Task: estimate the LDA on r²SCAN+rVV10 geometries result for a free-standing (110) film of 7 cation layers cut from zinc blende (F-43m) GaN (indexed on a 4.5 × 4.5 × 4.5 Å cell, bare) (remark: not checked against measurements).
Answer: specific surface energy (mean of both faces) 2.1 J/m^2, E − E_bulk(wurtzite, P63mc) 553.8 meV per cation, energy of the crystal that it was cut from relative to the bulk wurtzite (P63mc) phase 11.4 meV per cation and absolute electrostatic potential energy difference between the vacuum regions on either side of the slab 0.00 eV

Q: What does HSE06 give for Bi adatom on a freestanding GaSe monolayer (remark: such sites, shapes and spins missed their lab check)?
A: The Bader charge of the Bi atom in charge state -2 is 0.30 e.

Task: estimate the r²SCAN+rVV10//rev-vdW-DF2 result for the reaction CH3CH* → CH3C* + H* on Al-terminated Al3Ti(110) (remark: the same calculation in rev-vdW-DF2 missed its lab check).
Answer: E_a from the adsorbed reactant 0.53 eV

Task: estimate the ωB97X-D3(BJ) result for gaseous SiF2(OiPr)⁻ (singlet, anion of: difluoro(isopropoxo)silicon).
Answer: distance from the silicon centre to a ligand fluorine atom 1.693 Å, d(Si–O) 1.719 Å, bond angle ∠(F–Si–F) 95 deg and θ_F-Si-O 98 deg

Task: estimate the r²SCAN+rVV10 result for a non-defective Zn–O linkage near the a-SiO2/a-InGaZnO4 heterointerface (model 2) (0.1 Å into the amorphous SiO2 from interface 1, total charge 0, reaction: Zn-O + HF → Zn-F + H-O) (remark: one path at one site in one model; may include a change elsewhere in the stack; not checked against measurements).
Answer: E_TS − E_IS 0.45 eV, E_a,rev 0.96 eV and reaction energy -0.52 eV

Q: What does DD-r²SCAN give for Co_i in monoclinic HfO2 (μ_tot(q = -2) = 1 μB, μ_tot(q = -3) = 0 μB) (remark: one charge is never the lowest (negative U); may be a broken-symmetry spin state; the host also self-traps holes; such values missed their lab check)?
A: The vertical photoluminescence energy for hole capture at charge -3 is 5.13 eV.

Q: What does HSE06 give for TiFe (Pm-3m) (r2SCAN structure)?
A: The average Fermi velocity is 6.65 ×10⁵ m/s.

Task: estimate the LAK on r²SCAN geometries result for an O atom (neighbours Ga at 1.87 Å (which has 4 O), Zn at 2.18 Å (4 O), Ga at 2.23 Å (4 O), In at 2.25 Å (6 O); 2.93 Å from the defect) at an O vacancy (charge +1; the missing O was bonded to 1 Ga and 2 Zn; nearest metals Zn at 1.6 Å, Ga at 2.0 Å, Zn at 2.2 Å, Ga at 3.2 Å and In at 3.6 Å) in amorphous phase of In-Ga-Zn-O with 1:4:1 cation stoichiometry (remark: not checked against measurements; a learned potential made the glass; this form is never the stable one in HSE06).
Answer: oxygen-17 isotropic hyperfine coupling (HFC) -34.2 MHz, smallest-magnitude principal component of the oxygen-17 hyperfine interaction -23.7 MHz, principal ¹⁷O HFCC (middle in magnitude) -23.8 MHz and largest-magnitude ¹⁷O A-tensor principal component -55.1 MHz

Q: What does ωB97M-V with measured sublimation enthalpies and rev-vdW-DF2's formation energy of the solid give for the reaction Ni(CH2CHCH2)2(g) + 3 Al(CH3)3(g) → NiAl3(s) + 15/2 C2H2(g) + 11 H2(g) (remark: this method missed its lab check)?
A: The enthalpy change of the reaction at 298 K is 16.64 eV.

Q: What does B3LYP-D4/C-PCM with no outer waters give for the dication [Zr(C2H6O7P2)(H2O)6]²⁺ in water (square antiprismatic, singlet, ligand bound by 2 phosphoryl O, protonated at alcohol O and phosphoryl O ×2; ligand, in any protonation state: 1-hydroxyethane-1,1-diphosphonate)?
A: The shortest bond length from Zr to the ligand's phosphoryl O is 2.065 Å, the longest bond length from Zr to the ligand's phosphoryl O is 2.110 Å, the shortest Zr–OH2 bond length is 2.252 Å and the d_max(Zr–OH2) is 2.287 Å.

Task: estimate the RPBE//rev-vdW-DF2 result for RuOF(ads) on O-precovered Ru(0001) with an O areal density of 7.9 × 10^14 cm⁻² (supercell area of 1.02 nm²) (remark: the same calculation in rev-vdW-DF2 missed its lab check on clean surfaces).
Answer: adsorption energy E_ads (negative = bound) -2.68 eV and coverage-induced change in adsorption energy from the clean surface (positive if weaker) 1.25 eV

Task: estimate the HISS result for an O vacancy near the interface of amorphous HfO2 on amorphous In2O3 (5.5 Å into the amorphous HfO2 from interface 2, at a site bonded to 4 Hf) (remark: one site in one model; shallow levels aren't counted; a lower structure may be missing).
Answer: q for E_VBM ≤ E_F ≤ E_CBM in a-In2O3 2 e

Task: estimate the HSE06 result for MgZn2-type CsNa2 (r2SCAN lattice parameters and atomic positions).
Answer: average Fermi velocity 6.12 ×10⁵ m/s

Q: What does HSE06 + transition-state theory with r²SCAN prefactors give for interstitial H in amorphous In-Ga-Zn-O with an In:Ga:Zn atomic ratio of 5:1:6 (simulation cell of 162 atoms, sample ID 1) (remark: a learned potential made the glass; the activation energy is too high, to judge by measurements)?
A: The log10 of the defect diffusion coefficient in cm²/s for charge state +1 at 100 °C is -16.0, the log10 of the defect diffusion coefficient in cm²/s for charge state +1 at 200 °C is -12.9, the log10 of the defect diffusion coefficient in cm²/s for charge state +1 at 300 °C is -10.9 and the log10 of the defect diffusion coefficient in cm²/s for charge state +1 at 400 °C is -9.4.

Task: estimate the harmonic transition-state theory on optB88-vdW//rev-vdW-DF2 result for the reaction hfac* + H2O2* → Hhfac* + OOH* on Rh(111) (Hhfac: hexafluoroacetylacetone (enol), hfac: hexafluoroacetylacetonate) (remark: the same calculation in rev-vdW-DF2 missed its lab check on barriers; a lower minimum lies just before the saddle).
Answer: log10 of the forward rate constant in s⁻¹ at 200 °C, per site at unit coverages 10.7, log10 of the forward rate constant in s⁻¹ at 300 °C, per site at unit coverages 10.8 and log10 of the forward rate constant in s⁻¹ at 400 °C, per site at unit coverages 10.9

Q: What does ωB97M-V//ωB97X-D3(BJ) give for the gas-phase dissociation n-C4F9⁻ → CF3CF2CF2CF + F⁻ (parent molecule: nonafluorobutyl radical) (remark: not checked against measurements)?
A: The D(0 K) is 3.50 eV.